r²SCAN+rVV10 predicts that a w-Al₀.₆₇Sc₀.₃₃N(0001) capacitor (Pt(111) electrodes, shorted, V = 0) (8 cation planes thick, ordered alloy with zigzag chains of the rarer cation, fcc Pt strained to fit the film, abrupt single-domain model, with Ti in place of the metal of the electrode's first plane at its top interface, polarized away from the top interface, at the interface that the polarization points away from) (remark: not checked against measurements; an electrode reconstructed) has a number of contacts from film Sc to electrode Ti, normalized by interface area of 14.5 per nm², a length of the shortest contact between scandium in the film and titanium in the electrode of 2.68 angstrom and an average Sc(film)–Ti(electrode) contact distance of 3.15 angstrom.